Computed values

HSE06 + a hydrogenic model with r²SCAN's band mass gives a Zn-on-Al substitution in GaAlSb₂ (space group P-4m2) (atomically ordered alloy) (remark: spin-orbit coupling matters here, and is left out; not checked against measurements) a transition level above valence band (0/-1) of 0.02 eV and a transition level below conduction band (0/-1) of 1.07 eV.
DD-r²SCAN predicts that the complex formed by an In substitutional and interstitial Fe in diamond cubic silicon (space group Fd-3m) (lowest-energy configuration for each charge state) has a transition level above valence band (+1/0) of 0.10 eV, a pressure coefficient of the transition level's height above the valence band (+1/0) of -10 meV/GPa and a pressure coefficient of the transition level's depth below the conduction band (+1/0) of -7 meV/GPa.
r²SCAN predicts that C on B's site next to C on B's site in BN (space group F-43m) (in its lowest form at each charge) (remark: the pair may not be bound; not checked against measurements) has a transition level above valence band (+2/+1) of 3.24 eV, a pressure coefficient of the transition level's height above the valence band (+2/+1) of 11 meV/GPa and a pressure coefficient of the transition level's depth below the conduction band (+2/+1) of -8 meV/GPa.
HSE06 predicts that a P-on-O substitution in wurtzite zinc oxide (remark: the host's gap may be too narrow; not checked against measurements) has a transition level above valence band (+3/0) of 1.63 eV and a transition level below conduction band (+3/0) of 0.91 eV.
r²SCAN gives a N-on-O substitution in HZO (space group Pc) (O site, 2 Hf + 2 Zr neighbours at a mean 2.19 Å, net moment 1 μB at charge +6 and 0 μB at charge +5) (remark: it has rearranged away from the named sites; one charge is never the lowest (negative U); an unsure charge correction; one charge would lose its carrier to a band; a lower structure may be missing; the host itself traps this carrier about as well; this method missed its lab check) a transition level above valence band (+6/+5) of -0.55 eV and a transition level below conduction band (+6/+5) of 5.02 eV.
DD-r²SCAN predicts that the complex formed by an Al-on-Si substitution and interstitial H in α-quartz silica (lowest-energy configuration for each charge state) (remark: not checked against measurements) has a transition level above valence band (+1/0) of 1.83 eV, a pressure coefficient of the transition level's height above the valence band (+1/0) of 14 meV/GPa and a pressure coefficient of the transition level's depth below the conduction band (+1/0) of 115 meV/GPa.
DD-r²SCAN gives the complex formed by a Ge-on-Si substitution and a Ge-on-Si substitution in β-silicon nitride (total spin moment of 0 μB in the 0 charge state and 1 μB in the -1 charge state) (remark: one charge is never the lowest (negative U); the pair isn't bound at some charges) a transition level above valence band (0/-1) of 6.16 eV and a transition level below conduction band (0/-1) of 0.80 eV.
r²SCAN+rVV10 predicts that Ta on Mo's site in free-standing monolayer MoS2 (2H) under 2% biaxial compression (remark: depends on the cell's size; such values missed their lab check) has a transition level above valence band (+1/0) of -0.27 eV, a transition level below conduction band (+1/0) of 2.30 eV and a transition level relative to the vacuum level (+1/0) of -6.37 eV.
HSE06 predicts that a Ga-on-La substitution in rhombohedral lanthanum aluminate (space group R-3c) (remark: r2SCAN misplaces the host's 4f levels; the carriers may be the host's own; a charge may not be stable; the host's gap may be too narrow) has a transition level above valence band (+2/0) of 0.49 eV and a transition level below conduction band (+2/0) of 4.98 eV.
G0W0@r²SCAN + r²SCAN relaxation energies gives Pd on La's site in cubic La2O3 (space group Ia-3) (on the 8a site with 6 O neighbours at a mean 2.45 Å) (remark: less sure for a partly filled d or f shell; r2SCAN misplaces the host's 4f levels; a charge may not be stable; the host's gap may be too narrow; not converged with the cell's size; not checked against measurements) a transition level above valence band (+1/0) of 2.24 eV, a transition level above valence band (0/-1) of 2.30 eV, a transition level above valence band (-1/-2) of 3.02 eV and a transition level above valence band (-2/-3) of 3.24 eV.
HSE06 gives a Cl-on-As substitution in Ga₇AlAs₈ (space group F-43m) (ordered-alloy host, Wyckoff position 16e, coordinated by 4 Ga atoms (mean bond length 2.46 Å)) (remark: spin-orbit coupling matters here, and is left out) a transition level above valence band (+2/0) of 1.15 eV and a transition level below conduction band (+2/0) of 0.34 eV.
HSE06 predicts that the complex formed by a W-on-In substitution and a Zn-on-Ga antisite in IGZO (space group P2/m) (cation-ordered structure, In site coordinated by 6 O, average distance 2.19 Å, total magnetic moment 1 μB for q = +1 and 2 μB for q = 0, metastable configuration for q = +1) has a transition level above valence band (+1/0) of 2.89 eV and a transition level below conduction band (+1/0) of 0.13 eV.
r²SCAN gives a Hg-on-Ti substitution in rutile titanium dioxide (space group P4₂/mnm) (total spin moment of 1 μB in the -1 charge state and 0 μB in the -2 charge state) (remark: one charge is never the lowest (negative U); depends on the cell's size; this method missed its lab check) a transition level above valence band (-1/-2) of 0.29 eV and a transition level below conduction band (-1/-2) of 1.93 eV.
HSE06 gives N adatom on freestanding monolayer 1T-PtS₂ (remark: the same atoms are lower as another defect; such values missed their lab check) a transition level above valence band (+1/0) of 0.26 eV, a transition level below conduction band (+1/0) of 2.43 eV, a transition level relative to the vacuum level (+1/0) of -6.76 eV, a transition level above valence band (0/-1) of 1.62 eV, a transition level below conduction band (0/-1) of 1.07 eV and a transition level relative to the vacuum level (0/-1) of -5.40 eV.
r²SCAN predicts that the complex formed by a Mg substitutional and a Si substitutional in carbon (space group Fd-3m) (lowest-energy configuration for each charge state) has a transition level above valence band (0/-1) of 3.60 eV, a pressure coefficient of the transition level's height above the valence band (0/-1) of 9 meV/GPa and a pressure coefficient of the transition level's depth below the conduction band (0/-1) of -4 meV/GPa.
HSE06 gives an Er-on-Mo substitution in 2H-molybdenum diselenide (remark: the carriers may be the host's own; not checked against measurements; 4f levels left out) a transition level above valence band (0/-1) of 0.29 eV, a transition level below conduction band (0/-1) of 1.13 eV, a transition level above valence band (-1/-2) of 0.77 eV and a transition level below conduction band (-1/-2) of 0.65 eV.
DD-r²SCAN gives the complex formed by a Ga-on-Si substitution and a vacancy on the Ge sublattice in zinc-blende SiGe (chemically ordered alloy, total spin moment of 1 μ_B in the 0 charge state and 2 μ_B in the -1 charge state) (remark: the same atoms are lower as another defect; the spin is unsure) a transition level above valence band (0/-1) of 0.40 eV and a transition level below conduction band (0/-1) of 0.70 eV.
HISS predicts that the complex formed by a Li-on-Ga substitution and a S-on-N substitution in α-gallium nitride (total spin moment of 1 μB in the 0 charge state and 0 μB in the -1 charge state) (remark: this method missed its lab check) has a transition level above valence band (0/-1) of 1.22 eV and a transition level below conduction band (0/-1) of 2.84 eV.
HISS gives a Ge-on-Al substitution in α-alumina (space group R-3c) (total spin moment of 1 μB in the 0 charge state and 0 μB in the -1 charge state) (remark: one charge is never the lowest (negative U); this method missed its lab check) a transition level above valence band (0/-1) of 5.91 eV and a transition level below conduction band (0/-1) of 3.53 eV.
r²SCAN gives an As-on-Al substitution in wurtzite aluminum nitride (space group P6₃mc) (total spin moment of 0 μB in the +2 charge state and 1 μB in the +1 charge state) (remark: one charge is never the lowest (negative U); this method missed its lab check) a transition level above valence band (+2/+1) of 2.84 eV and a transition level below conduction band (+2/+1) of 2.06 eV.
HSE06 predicts that F on O's site next to P on Si's site in HfSiO4 (space group I41/amd) (in its lowest form at each charge) (remark: not checked against measurements) has a transition level above valence band (0/-4) of 6.25 eV, a pressure coefficient of the transition level's height above the valence band (0/-4) of 24 meV/GPa and a pressure coefficient of the transition level's depth below the conduction band (0/-4) of 0 meV/GPa.
r²SCAN gives the complex formed by a C-on-Si antisite and a P-on-Si substitution in 4H-silicon carbide (space group P6₃mc) (lowest-energy configuration for each charge state) (remark: not checked against measurements) a transition level above valence band (+1/-1) of 2.50 eV, a pressure coefficient of the transition level's height above the valence band (+1/-1) of 17 meV/GPa and a pressure coefficient of the transition level's depth below the conduction band (+1/-1) of -15 meV/GPa.
r²SCAN with HSE06 band edges predicts that interstitial Au in dysprosium oxide (space group Ia-3) (remark: a lower state may be missing; spin-orbit coupling matters here, and is left out; less sure for a partly filled d or f shell; the carriers may be the host's own; an unsure finite-size correction; the host's gap may be too narrow) has a transition level above valence band (+3/+1) of 1.19 eV and a transition level below conduction band (+3/+1) of 4.26 eV.
HSE06 gives an In-on-P antisite in zinc-blende indium phosphide (space group F-43m) (total spin moment of 0 μB in the +4 charge state and 1 μB in the +3 charge state) (remark: one charge is never the lowest (negative U)) a transition level above valence band (+4/+3) of 0.34 eV and a transition level below conduction band (+4/+3) of 1.01 eV.